| crystal | symmetry | system | functional | result |
|---|---|---|---|---|
| W2Mo2Te5SSe2 | Cm | P substituting for Te (site 4 of 5), 1 in 10 | rVV10 | substitution energy E$_{sub}$ 0.13 eV |
| TaVN2 | P-6m2 | (11-20) surface, 7.2 Å film | DFT (PBE) | work function φ 4.26 eV |